| compound | symmetry | case | theory | remark | result |
|---|---|---|---|---|---|
| Hf3Nb5Ru4 | I4/mmm | +2% uniaxial strain along [001] | r2SCAN+D3(BJ)-ATM+SOC | - | average volume per atom 17 A^3/atom |
| ZrAu2 | I4/mmm, No. 139 | - | GGA-PBEsol | - | formation energy -0.6 eV/atom |
| ordered GaP0.5Sb0.5 | Cm, No. 8 | - | SCAN+rVV10 | - | formation energy -0.2 eV/atom |
| Ag3Al5 | Fmm2 | - | LAK | - | calculated bandgap energy 0.0 eV |
| FrKI2 | R-3m, No. 166 | - | BEEF-vdW | - | calculated Eg (direct) 3.592 eV |
| TiSnO4 | I-4m2, No. 119 | - | r²SCAN | without LO-TO splitting | highest Γ-point phonon frequency 781 cm⁻¹ |
| In4BiSb3 | P-43m, No. 215 | +0.8% uniaxial strain along [001] | vdW-DF2 | - | strain energy 0.140 meV atom⁻¹; uniaxial stress (tension positive) 0.165 GPa |
| Rb2PdF5 | P4/mmm, No. 123 | +1.2% biaxial strain in the (100) plane | SevenNet-l3i5 (machine-learned potential) | - | average volume per atom 21 A^3/atom |
| CaMg2PAs | P3m1, No. 156 | - | LDA | - | bulk modulus 61 GPa |
| beta-MoGe2 | I4/mmm | - | rVV10 | - | near-Fermi-level density of states (DOS, window half-width ≈ 0.2 eV) 0.305 states/eV per atom; average Fermi velocity 3.700 10⁵ m/s |
| BaCu2HfS4 | I222 | - | r²SCAN | - | lowest Γ-point phonon frequency excluding acoustic modes (imaginary reported as negative) 28.85 cm⁻¹; average high-frequency dielectric constant 5.890; long-wavelength index of refraction (isotropic average) 2.427 |
| VCrRu2 | P4/mmm, No. 123 | - | WC | doubtful: it includes the strain energy of another functional's geometry | mixing enthalpy with respect to Pm-3m VRu and Pm-3m CrRu -26.08 meV atom⁻¹ |
| BaPdZn2 | R-3m, No. 166 | - | OFR2 | - | average volume per atom 23 A^3/atom |
| hexagonal WC | P-6m2 | +1.6% uniaxial strain along [0001] | rev-vdW-DF2 | without LO-TO splitting | highest Γ-point phonon frequency 598 cm⁻¹ |
| ordered CdS0.5Se0.5 | P-4m2, No. 115 | - | r²SCAN | - | average volume per atom 27 A^3/atom |
| Zn2Ga2O5 | R3m, No. 160 | - | r²SCAN | - | hole effective mass mh* harmonically averaged over directions 1.306 m_e |